| Crystal | Space group | Case | Theory | Remark | Lowest principal value of the migration dipole tensor, P_saddle − ⟨P_ground⟩ with the ground state averaged over its orientations (positive when it dilates the lattice) [eV] | Intermediate principal component of the activation elastic dipole, saddle point minus orientation-averaged ground state (positive if it expands the crystal) [eV] | Largest principal value of the saddle-point elastic dipole tensor relative to the orientationally averaged ground-state dipole tensor (positive for lattice expansion) [eV] |
|---|---|---|---|---|---|---|---|
| bixbyite In2O3 | - | copper diffusing interstitially, path: the lowest for long-range travel, charge +1 | PBEsol | not checked against measurements | -2.9 | 0.1 | 0.9 |
| MnP-type NiSi | Pnma | nitrogen diffusing interstitially, path: the lowest for long-range travel along one line | r2SCAN | a rival form or path lies close; not checked against measurements | -7.5 | 1.4 | 11.7 |
| 4H-SiC | P6_3mc | oxygen diffusing interstitially, path: the lowest for long-range travel within one plane, charge 0 | HSE06 | a rival form or path lies close; not checked against measurements | -24.4 | 11.0 | 15.0 |
| orthorhombic Hf1 O2 | Pca2_1 | migration of the N_{O}–v_{O} pair, path: the lowest for long-range travel along one line, charge -1 | HSE06 | a change of spin could lower the barrier; a rival form or path lies close; not checked against measurements | -4.1 | 1.7 | 13.1 |